Simulation summary

[PBEsol] strontium dioxide in C2/c, shear strain of +0.75% between the [010] and [001] directions: strain energy Es = 0.087 meV per atom, shear stress component = 0.257 GPa